First-principles data

With r²SCAN, we obtain for Sr3PbCu2O6 (P-1) (P-1 configuration, 44% heteroatomic pairs) a S-wave velocity of the polycrystalline material of 2.792 km s⁻¹ and a Θ_D (elastic) of 379.5 K.
With LDA, we obtain for BaZn2O3 (Immm) a S-wave velocity of the polycrystalline material of 3.066 km s⁻¹ and a Θ_D (elastic) of 437.3 K.
Calculations on CrRh2Ni9 (P4/mmm) with LDA (remark: doubtful) yield a S-wave velocity of the polycrystalline material of 3.329 km s⁻¹ and a Θ_D (elastic) of 503.9 K.
Calculations on MgAu2CoC (P4/mmm) with r²SCAN yield a S-wave velocity of the polycrystalline material of 1.741 km s⁻¹ and a Θ_D (elastic) of 240.2 K.
With PET-MAD-S 1.6 (machine-learned potential), we obtain for Ag2CuAsSe4 (Aem2) a S-wave velocity of the polycrystalline material of 1.349 km s⁻¹ and a Θ_D (elastic) of 156.8 K.
With PET-OMat-S (machine-learned potential), we obtain for Hf2Ir2Co2InGa (I-4) a S-wave velocity of the polycrystalline material of 2.107 km s⁻¹ and a Θ_D (elastic) of 279.5 K.
Calculations on AcLaTl2Te3Se (C2/m) (Cm configuration, 42% heteroatomic pairs) with PET-OMat-S (machine-learned potential) yield a S-wave velocity of the polycrystalline material of 1.481 km s⁻¹ and a Θ_D (elastic) of 144.9 K.
Calculations on LaY4 (Cmmm) with GGA-PBEsol yield a S-wave velocity of the polycrystalline material of 2.161 km s⁻¹ and a Θ_D (elastic) of 225.3 K.
With r²SCAN, we obtain for B6P3AsSb2 (P3m1) a S-wave velocity of the polycrystalline material of 5.183 km s⁻¹ and a Θ_D (elastic) of 701.1 K.
Calculations on PbGe3O8 (C2/m) with GGA-PBEsol yield a S-wave velocity of the polycrystalline material of 3.681 km s⁻¹ and a Θ_D (elastic) of 558.3 K.
Calculations on MnRh5Co2 (I4/mmm) with GGA-PBEsol yield a S-wave velocity of the polycrystalline material of 3.556 km s⁻¹ and a Θ_D (elastic) of 505.8 K.
Calculations on Al3P2As (P3m1) with GGA-PBEsol yield a S-wave velocity of the polycrystalline material of 3.919 km s⁻¹ and a Θ_D (elastic) of 469.0 K.
Calculations on NiAg2Cu2Ir2 (P1) (P1 configuration, 68% heteroatomic pairs) with MACE-MPA-0 (machine-learned potential) yield a S-wave velocity of the polycrystalline material of 1.894 km s⁻¹ and a Θ_D (elastic) of 262.1 K.
With r²SCAN, we obtain for InScN2 (Pmc21) a S-wave velocity of the polycrystalline material of 3.023 km s⁻¹ and a Θ_D (elastic) of 410.1 K.
Calculations on Cs2CaCd2S4 (C2/m) with r²SCAN yield a S-wave velocity of the polycrystalline material of 1.974 km s⁻¹ and a Θ_D (elastic) of 212.1 K.
With PET-OMat-S (machine-learned potential), we obtain for V3MnGa2C2 (P-3m1) (P-3m1 configuration, 17% heteroatomic pairs) a S-wave velocity of the polycrystalline material of 4.096 km s⁻¹ and a Θ_D (elastic) of 592.9 K.
With MACE-MPA-0 (machine-learned potential), we obtain for HfZr2TiN4 (Fmmm) a S-wave velocity of the polycrystalline material of 3.984 km s⁻¹ and a Θ_D (elastic) of 585.7 K.
Calculations on Ti2MnPt2CuSn2 (P-4m2) with GGA-PBEsol yield a S-wave velocity of the polycrystalline material of 2.051 km s⁻¹ and a Θ_D (elastic) of 275.3 K.
With r²SCAN, we obtain for Mn3Fe2Pd (P3m1) (remark: not the ground state) a S-wave velocity of the polycrystalline material of 2.294 km s⁻¹ and a Θ_D (elastic) of 316.1 K.
With GGA-PBEsol, we obtain for YAsO4 (P21/c) a S-wave velocity of the polycrystalline material of 4.077 km s⁻¹ and a Θ_D (elastic) of 607.2 K.
Calculations on W2Ru4IrPt (C2) (C2 order) with PET-MAD-S 1.6 (machine-learned potential) yield a S-wave velocity of the polycrystalline material of 2.995 km s⁻¹ and a Θ_D (elastic) of 409.2 K.
With PET-OMat-S (machine-learned potential), we obtain for Ti6PdSn (P3) a S-wave velocity of the polycrystalline material of 2.956 km s⁻¹ and a Θ_D (elastic) of 381.8 K.
With MACE-MPA-0+D3(BJ) (machine-learned potential), we obtain for Th2NAsO (P1) a S-wave velocity of the polycrystalline material of 2.617 km s⁻¹ and a Θ_D (elastic) of 322.5 K.
Calculations on VCu3 (P63/mmc) with HSE (remark: not the ground state) yield a S-wave velocity of the polycrystalline material of 2.362 km s⁻¹ and a Θ_D (elastic) of 333.7 K.